Sr2ZnPAs in Cmc21
functional: LC-ωPBE
calculated E_g (direct): 5.819 eV

InB4Sb5 in Imm2
functional: PET-OMat-S (machine-learned potential)
lowest optical phonon frequency at Γ (imaginary shown as negative): 44.63 cm-1

ZrGe in P6_3/mmc, started as wurtzite
functional: r²SCAN
D(E) averaged from about 0.2 eV below to about 0.2 eV above E_F: 0.179 states/eV per atom
total energy with respect to the Pnma structure: 400.5 meV atom⁻¹

SnNbSi6C4Ge4 in Amm2
functional: PET-OMAD-S (machine-learned potential)
lowest optical phonon frequency at Γ (imaginary shown as negative): -135.2 cm-1

PbSnCs2Se6 in P1, +1% biaxial strain in the (001) plane
functional: GGA-PBEsol
m_h* (harmonic average over directions): 1.655 m₀
energy relative to the unstrained structure: 0.393 meV atom⁻¹
⟨σ_∥⟩ (tension positive): 0.194 GPa

ScAl2Ga6 in P6/mmm
functional: r²SCAN
unit cell dimension a: 7.785 Å
c lattice constant: 2.947 Å
ρ: 5.553 g/cm³
mean nearest-neighbour (NN) spacing: 2.673 Å

V2CaO6 in C2/m, +2.4% biaxial strain in the (001) plane
functional: HSE
calculated E_g (direct): 4.570 eV
energy relative to the unstrained structure: 4.141 meV atom⁻¹
⟨σ_∥⟩ (tension positive): 1.932 GPa

BiYO2Se in Cmcm, +2.4% biaxial strain in the (100) plane
functional: HSE
average electron effective mass: 0.59 m₀

IrRu7 in Fm-3m
functional: RPA@PBEsol
remark: doubtful: it includes the strain energy of another functional's geometry
enthalpy of formation: 0.1 eV per atom

InAu5S4 in P-1
functional: PET-OMat-S (machine-learned potential)
bulk modulus: 33 GPa

BiScBa2O6 in P4/mmm, P4/mmm order with 33% unlike pairs
functional: PET-MAD-S 1.6 (machine-learned potential)
ΔE relative to the Fm-3m configuration: 60.38 meV atom⁻¹

Ni9Pt2Co in P-3m1, -1% biaxial strain in the (0001) plane
functional: GGA-PBEsol
unit cell dimension a: 4.988 Å
c lattice constant: 6.200 Å
ρ: 12.15 g/cm³
mean nearest-neighbour (NN) spacing: 2.471 Å
d_min(Co–first shell): 2.468 Å
longest Co–neighbour distance in the first coordination sphere: 2.494 Å

C4Br4S3 in P-1, -1.5% biaxial strain in the (010) plane
functional: r2SCAN+D3(BJ)
remark: doubtful
average electron effective mass: 1.38 m₀

PbCdCu2SeS3 in P1
functional: r²SCAN
enthalpy of formation: -0.4 eV per atom

Pd9CoMn2 in P4/mmm
functional: r²SCAN
net spin moment: 1.1 μB per atom

Kr in Fm-3m, at 8 GPa
functional: r²SCAN
lowest photon energy hν with α ≥ 10 μm⁻¹: 9.611 eV
spectral reflectance at 589 nm: 6.099 %
index of refraction n for 589 nm light: 1.656
optical extinction coefficient at a wavelength of 589 nm: 0.000
index of refraction n for 193 nm light: 1.801
optical extinction coefficient at a wavelength of 193 nm: 0.000
measured: Kr (solid, Fm-3m) at ambient pressure: refractive index 1.367 (at 589 nm, 67 K)

Ni2PdAuSn2 in P4/nmm
functional: GGA-PBEsol
calculated band-gap energy: 0.0 eV

In2Al3As2Sb3 in Cm
functional: optB88-vdW
m_h* (harmonic average over directions): 0.110 m₀

Cu2SrO3 in Pmmn, at 5 GPa
functional: OFR2
calculated band-gap energy: 0.0 eV

Pb2ZnO2Cl2 in C2/m
functional: DD-r2SCANH
calculated E_g (direct): 4.294 eV

Mo4AlRuN2 in P-6m2, -1% uniaxial strain along [11-20]
functional: r²SCAN
D(E) averaged from about 0.2 eV below to about 0.2 eV above E_F: 0.607 states/eV per atom
energy relative to the unstrained structure: 0.593 meV atom⁻¹
uniaxial stress σ (positive in tension): -1.980 GPa

cubic PbHfO3 in Pm-3m
functional: HSE
enthalpy of formation: -2.6 eV per atom

TlF, sheet
functional: DFT-LDA
E_vac − E_CBM: 2.4 eV

rock-salt RbF, +2% uniaxial strain along [001], other dimensions held
functional: r²SCAN
average electron effective mass: 0.47 m₀